Calculated properties

CoPd5 [P-62m], +1.5% biaxial strain in the (10-10) plane by GGA-PBEsol => lowest optical phonon at the zone centre (negative if imaginary) 96.02 cm⁻¹
monoclinic Cu2GeS3 [Cc] by GGA-PBEsol => lowest optical phonon at the zone centre (negative if imaginary) 66.23 cm⁻¹
Si4C3Ge [I-42m, tetragonal], at 5 GPa by GGA-PBEsol => lowest optical phonon at the zone centre (negative if imaginary) 205.8 cm⁻¹
PtIn2 [Fm-3m], +2.4% biaxial strain in the (111) plane by GGA-PBEsol => lowest optical phonon at the zone centre (negative if imaginary) 125.6 cm⁻¹
TiNbV2N4 [P3m1, trigonal] by PET-OMat-S (machine-learned potential) => lowest optical phonon at the zone centre (negative if imaginary) 127.7 cm⁻¹
ZrSn2 [I4/mcm, tetragonal], lattice parameters set to NbSn2 values by r2SCAN meta-GGA => lowest optical phonon at the zone centre (negative if imaginary) 52.03 cm⁻¹
Ca2Pd3Si [R-3m, rhombohedral], -1% equibiaxial strain in (11-20) by GGA-PBEsol => lowest optical phonon at the zone centre (negative if imaginary) 85.22 cm⁻¹
PdAuZn [I4mm, tetragonal] by r2SCAN meta-GGA => lowest optical phonon at the zone centre (negative if imaginary) 91.15 cm⁻¹
Rh4Ni [I4/m] by GGA-PBEsol => lowest optical phonon at the zone centre (negative if imaginary) 162.9 cm⁻¹
CuPtAl2 [Cmmm, orthorhombic] by HSE06 hybrid DFT => lowest optical phonon at the zone centre (negative if imaginary) 96.57 cm⁻¹
Ta5Rh2 [I4/mmm, tetragonal] by r2SCAN meta-GGA => lowest optical phonon at the zone centre (negative if imaginary) 62.41 cm⁻¹
MgPt2Ni [Cmmm, orthorhombic], +4.5% [010]/[100] shear strain by MACE-MPA-0 (machine-learned potential) => lowest optical phonon at the zone centre (negative if imaginary) 59.25 cm⁻¹
GdOCl [P4/nmm, tetragonal] by GGA-PBEsol => lowest optical phonon at the zone centre (negative if imaginary) -183.1 cm⁻¹
CoCN2 [P63/mmc, hexagonal] by PET-OMAD-S (machine-learned potential) => lowest optical phonon at the zone centre (negative if imaginary) 83.07 cm⁻¹
CuCdSn2Sb4 [I-4] by GGA-PBEsol => lowest optical phonon at the zone centre (negative if imaginary) 40.55 cm⁻¹
Sb2S2Se [R3m, rhombohedral] by rev-vdW-DF2 => lowest optical phonon at the zone centre (negative if imaginary) 50.16 cm⁻¹